Calculated properties

Calculations on an O atom (bonded to 3 Ga; 2.43 Å from the defect) at an O vacancy holding one H (charge -1; as H on metal; the missing O was bonded to 3 Ga; nearest metals Ga at 1.6 Å, Ga at 1.7 Å, Ga at 2.1 Å, Ga at 3.4 Å and Ga at 3.5 Å) in amorphous indium gallium zinc oxide with an atomic ratio of In:Ga:Zn = 1:4:1 with DFT (r2SCAN) (remark: such values missed their lab check; a learned potential made the glass; metals trap two of the electrons, and in HSE06 such forms are almost never as stable as charge +1) yield an electric quadrupole coupling constant C_Q of the O-17 nucleus of 5.91 MHz and an asymmetry parameter η of the electric field gradient tensor of 0.16. Calculations on gaseous AgH (name: silver monohydride) with binary-encounter-Bethe (BEB) theory on G0W0 levels//ωB97X-D3(BJ) (remark: not checked against measurements) yield an electron-impact ionization rate constant (Maxwellian EEDF, Te = 2 eV) of 2.8e-16 m³/s, an electron-impact ionization rate constant (Maxwellian EEDF, Te = 3 eV) of 1.9e-15 m³/s, an electron-impact ionization rate constant (Maxwellian EEDF, Te = 5 eV) of 1.1e-14 m³/s and an electron-impact ionization rate constant (Maxwellian EEDF, Te = 10 eV) of 5e-14 m³/s. With optB86b-vdW, we obtain for parallel bilayer WS2 on the sliding pathway with initial state AbA BcB and final state AbA CaC (at -1% biaxial strain, sites lettered from the bottom, anions in capitals) (remark: not checked against measurements) a critical shear stress for interlayer sliding of 458 MPa. With hybrid DFT (HSE06), we obtain for interstitial H near the interface of SiO2 on Si(111) (0.8 Å into the amorphous SiO2 from interface 2, bonded to 1 O at charge +1, bonded to 1 Si at charge -1, Fermi level at the VBM of Si, against H2 molecules) (remark: one site in one model; not checked against measurements) an E_form(q = +1) of 0.63 eV and an E_form(q = -1) of 2.10 eV. With hybrid DFT (HSE06), we obtain for a Zn_Hf center in hafnon (hafnium orthosilicate) (net spin 1 μB at charge +1 and 0 μB at charge 0) (remark: the same atoms are lower as another defect; the carrier changes its orbital on the way; from an extrapolated curve; such barriers missed their lab check, and real ones can be far lower) a ΔEb for hole capture, q = 0 (classical, from potential energy curves along the configuration coordinate) of 0.11 eV and an Eb (Marcus), hole capture, q = 0 of 0.13 eV. Calculations on a La_Hf center in hafnia (space group Pca21, #29) (charge +2, spin 3/2, about C1 symmetry, nucleus: O with 2 Hf at 2.01 to 2.12 Å, 1 O at 2.29 Å and 1 La at 2.48 Å, 2.29 Å from the atom with the most spin) with DD-PBE0 on HSE06 geometries (remark: a lower, rearranged state exists; the ground state is unsure; the defect's images may have set the spin's place; the electron may be partly the host's own) yield an a_iso(¹⁷O) of -14.1 MHz, a uniaxial hyperfine constant b of the oxygen-17 nucleus (A∥ = a + 2b) of -19.4 MHz, a ¹⁷O NQCC of -5.79 MHz and a Voronoi atomic spin population ρ of 0.359 electrons. With HSE06+D3(BJ), we obtain for interstitial H near the interface of amorphous HfO2 on monolayer WS2 (0.4 Å into the monolayer WS2 from interface 1, bonded to 1 O at charge +1, bonded to 1 Hf at charge -1) (remark: one site in one model; this method missed its lab check) an isotropic HFCC (183W) of the atom with the largest spin population, charge state 0 of 37.9 MHz. With r2SCAN+rVV10, we obtain for wurtzite ZnS with Mg on 25% of the cation sites (stress-free, one quasi-random Zn36Mg12S48 cell) (remark: not checked against measurements) an a lattice parameter of 3.846 Å and a lattice constant c of 6.284 Å. Calculations on an O atom (bonded to 1 Ga and 2 Zn; to 1 Ga and 3 Zn without the defect; 1.77 Å from the defect) at interstitial H (charge +1; as a hydroxyl; nearest metals Zn at 2.3 Å, Zn at 2.4 Å, Zn at 2.5 Å, Zn at 2.6 Å and In at 2.8 Å) in amorphous In-Ga-Zn oxide (In:Ga:Zn = 1:3:6) with DFT (r2SCAN) (remark: not checked against measurements; a learned potential made the glass; includes a lasting rearrangement of the glass; without the cell's charged background, about 0.2 eV higher per unit of positive charge; with the core hole its sign may differ) yield an O 1s XPS binding energy shift (initial-state approximation) referenced to the mean of all O sites in the defect-free film of -0.50 eV and an initial-state O 1s core-level binding energy shift relative to the same atom in the defect-free structure of -0.22 eV. With PBEsol on HSE06 geometries, we obtain for Au on Hf's site in HfZrO4 (space group Pc) (polar orthorhombic phase, Hf and Zr in alternate (001) planes, charge 0, spin 1/2, about C1 symmetry) a summed spin population Σρ(Au) of 0.33 electrons, a summed spin population Σρ(Hf) of 0.00 electrons, a summed spin population Σρ(O) of 0.66 electrons and a summed spin population Σρ(Zr) of 0.01 electrons. Calculations on polar orthorhombic (Pca21) Hf0.5Zr0.5O2 with Al on 3.12% of the cation sites, Gd on 3.12% of the cation sites and compensating vacancies on 1.56% of the O sites (stress-free, one quasi-random Hf15Zr15AlGdO63 cell, uniform polarization reversal through the tetragonal structure) with DFT (PBEsol) (remark: not checked against measurements) yield a ferroelectric switching barrier of 39.0 meV per formula unit, an end-point energy difference of the switching path (final minus initial) at fixed dopant arrangement of 9.0 meV per formula unit and a spontaneous polarisation along c, taken as half the switched charge of 48.0 μC/cm2. With PBE0-D3(BJ)/SMD//B3LYP-D4, we obtain for the aqueous cleavage of the Si-O bond of Si(CH=CH2)(CH3)2-OSiH3 (a cluster model of a silylated oxide or low-k film) by OH⁻ (3 further explicit waters, etchant at 1 mol/L, associative path) (remark: this method missed its lab check) a Gibbs free energy of the reactant complex relative to the separated reactants at 25 °C of 35.2 kJ/mol, a ΔG of TS1 for Si-O bond formation at 25 °C with respect to the separate reactants of 69.4 kJ/mol, a ΔG(INT) vs. separated reactants (adduct, 25 °C) of 64.8 kJ/mol, a Gibbs free energy of TS2 (Si–O bond cleavage) relative to the separated reactants at 25 °C of 69.2 kJ/mol and a free energy of the product complex with respect to the isolated reactants at 25 °C of -1.6 kJ/mol. With rev-vdW-DF2, we obtain for CH3O on Ru(10-15) precovered with C6H10 (2,3-dimethylbutadiene) at 1.2 per nm² (1.69 nm² cell, dmbd: 2,3-dimethylbutadiene) (remark: this method missed its lab check on clean surfaces) an energy of formation from CH4(g), H2O(g) and H2(g) of -0.06 eV. Calculations on an O atom (bonded to 4 Zn at 1.86 to 2.08 Å) in non-crystalline Ga-Zn oxide of metal composition Ga:Zn = 1:2 (defect-free, quenched sample 6) with DFT (r2SCAN) (remark: such values missed their lab check; a learned potential made the glass) yield an electric quadrupole coupling constant C_Q of the O-17 nucleus of 3.45 MHz and an asymmetry parameter η of the electric field gradient tensor of 0.74. With PBEsol ΔSCF on HSE06 geometries, we obtain for an O atom (bonded to 2 Si at 1.62 to 1.66 Å with an angle of 129°; 5.2 Å from the defect's centre; 0.8 Å into the amorphous SiO2 from the interface) at interstitial H (charge 0; spin moment 1 μB; 0.9 Å into the amorphous SiO2 from the interface) in a stack of SiO2-capped Si0.75Ge0.25(001) pseudomorphically strained to silicon (remark: atoms' shifts narrowly missed their lab check; one small model of the interface; the alloy is an ordered stand-in) an O 1s core-level shift in the initial-state approximation, relative to the average for atoms inside the amorphous SiO2 in the absence of the defect of -0.12 eV and a screening contribution to the O 1s binding-energy shift with respect to the average inside the a-SiO2 without the defect of -1.09 eV. With G0W0@ωB97X-D3(BJ)//ωB97X-D3(BJ), we obtain for gaseous NiCl2(OMe2) (name: dichloro(dimethyl ether)nickel) (remark: not checked against measurements) a binding energy of occupied level 7 counted down from the HOMO, degenerate levels counted once of 11.3 eV, a binding energy of occupied level 8 counted down from the HOMO, degenerate levels counted once of 11.6 eV, a binding energy of occupied level 9 counted down from the HOMO, degenerate levels counted once of 11.7 eV, a binding energy of occupied level 10 counted down from the HOMO, degenerate levels counted once of 11.8 eV, a binding energy of occupied level 11 counted down from the HOMO, degenerate levels counted once of 11.9 eV and a binding energy of occupied level 12 counted down from the HOMO, degenerate levels counted once of 11.9 eV.